Computed values

r²SCAN gives Ca₂Ni₂Zn₃ [C2/m] a resistivity times mean free path along worst axis of 23.5 ×10⁻¹⁶ Ω m².
r2SCAN+U predicts that Tl₂Co(SO₄)₂·6H₂O Tutton salt has an other spins edge below the valence band top of 0.28 eV and an other spins edge above the conduction band bottom of 0.66 eV.